gaseous triisopropoxooxovanadium (VO(OiPr)3), V atom (bonded to 4 O), free gas-phase molecule; HSE06 ΔSCF on r2SCAN+rVV10 geometries (remark: its lab check passed, but lacked some of these elements; less sure for a transition metal in a compound); core-level V 2p3/2 binding-energy shift (relative to V bonded to O and 3 Cl in gaseous VOCl3): -1.92 eV